Simulation summary

orthorhombic CaSnO₃ by r2SCANh => formation energy -2.50 eV/atom
GeSiS₄ (space group I4̄) by r2SCAN+rVV10 => formation energy -0.58 eV/atom